DFT results

compound; space group; case; functional; remark; result
Mg2TiSn; P4/mmm; -; WC; -; "density of states within about 0.2 eV of the Fermi level 0.630 states/eV per atom; mean Fermi velocity 3.730 10⁵ m/s"
Ca5SeS3Te; No. 8; on the lattice of Sr5SeS3Te; r2SCAN+D4; -; "mean electronic relative permittivity 4.695; long-wavelength refractive index (mean over directions) 2.167"
Ba2Au4ZnGaIn2; C222; -; HSE12s; -; volume 25.1 Å³ per atom
LiMoTa2; No. 123; -; optB88-vdW; -; "density of states within about 0.2 eV of the Fermi level 0.783 states/eV per atom; mean Fermi velocity 3.812 10⁵ m/s"
MoGeAs; No. 129; -; hybrid DFT (HSE06); doubtful: it includes the strain energy of another functional's geometry; formation energy -0.04 eV per atom
ZnSnPb2Se4; No. 6; -; optB88-vdW; -; calculated smallest direct gap 1.256 eV
InAlZnTi3; No. 139; -; DFT (r2SCAN); -; "density of states within about 0.4 eV of the Fermi level 0.845 states/eV per atom; highest zone-centre vibration of the computed cell 293.7 cm⁻¹; energy of mixing from Ti3ZnAl2 and Ti3ZnIn2 in the P4/mmm structure 13.04 meV/atom"
CuBa2; No. 164; -; DFT (PBEsol); without LO-TO splitting; highest zone-center phonon frequency 113 cm⁻¹